Simulation summary

- (10-10) face of AlN whose topmost Al atoms each carry one OH and whose topmost N atoms each carry one H, band of the C-H stretch of CH3 bonded to N (mixed with the antisymmetric C-H stretch of CH3 bonded to N; the 2nd highest in wavenumber of 3 such; one mode per cell) at the reacting site after the step O-H* + Hf(NMe2)4 → O-Hf(NMe2)3* + HNMe2, 0.9 nm² per periodic cell: r2SCAN+rVV10 (remark: not checked against measurements; noisy force constants; the product may have lower forms) surface-normal component of the infrared intensity per cell 57 km/mol
- hydroxylated β-Ga2O3(010) with 5.8 terminal and 5.8 bridging OH/nm², reaction O-Ga(NMe2)2* + H2O → O-Ga(NMe2)(OH)* + HNMe2 (co-reactant's ligand exchange; following O-H* + Ga(NMe2)3 → O-Ga(NMe2)2* + HNMe2; the grafted Ga is bonded to one O and one OH of the surface), in-plane supercell area 1.37 nm²: RPBE//r2SCAN+rVV10 (remark: not checked against measurements) E_ads before reaction (negative = bound) -0.18 eV, overall reaction energy at the best site found, separated reactants to separated products -1.28 eV, reaction energy from separated reactants to adsorbed products, before desorption -0.12 eV
- single interstitial Ni atom in a-SiOCN:H with 11% H, charge state +1, averaged over the lowest-energy site in each cell: r²SCAN (remark: this method missed its lab check; the glass is a bond-switching model) dNN of Ni 1.99 Å
- m-zirconia, Hf-for-Zr substitution paired with an Y-for-Zr substitution, charge +1, spin 1, about C1 symmetry, nucleus: Hf with 7 O at 2.04 to 2.26 Å, part of the defect, 3.83 Å from the atom with the most spin: HSE (remark: the isotropic part lacks core polarization) hafnium-177 hyperfine interaction tensor eigenvalue closest to zero 0.00 MHz, ¹⁷⁷Hf principal hyperfine coupling constant (middle by magnitude) -0.05 MHz, largest-magnitude principal value of the ¹⁷⁷Hf hyperfine tensor 0.10 MHz